Q: What does r2SCAN+U give for Cr$_2$KF$_6$ (space group F222)?
A: The average volume per atom is 17 Å3/atom.

Q: What does HSE06 give for Cu2GaSe2I (space group I-4m2)?
A: The calculated band gap is 1.1 eV.

Task: estimate the r2SCAN+U result for MnLiRbI$_4$ (space group I-4).
Answer: formation energy from the elements -1.3 eV/atom

Task: estimate the r2SCAN+rVV10 result for BiCaBrCl (space group R-3m).
Answer: average volume per atom 33 Å3/atom

Q: What does r2SCAN+U give for UNa$_3$F$_7$ (space group P4$_1$) (remark: the magnetic order is undecided)?
A: The maximum atomic magnetic moment μ$_{max}$ is 1.66 Bohr magnetons and the μ$_{0M}$ is 0.14 T.

Q: What does r²SCAN give for LiMnTiO4 (space group Imma)?
A: The formation energy from the elements is -2.7 eV/atom.

Task: estimate the r²SCAN result for Al$_2$Ca$_4$Li$_3$H$_9$ (space group I4mm).
Answer: net spin moment 0.0 μB/atom

Task: estimate the r2SCAN+rVV10 result for YHoO$_2$Br$_2$ (space group P4/n).
Answer: average volume per atom 22 Å3/atom

Q: What does r2SCAN+rVV10 give for CrK$_3$S$_4$ (space group Fmm2)?
A: The average volume per atom is 27 Å3/atom.

Task: estimate the r²SCAN result for PdIr$_3$Na$_2$B$_4$ (space group C2).
Answer: average volume per atom 14 Å3/atom

Task: estimate the r²SCAN result for Fe$_2$NbSc$_3$Si$_4$ (space group Cm).
Answer: net spin moment 0.0 μB/atom

Q: What does r²SCAN give for Sr(ClO4)2 (space group Fddd)?
A: The calculated min. direct gap is 6.52 eV.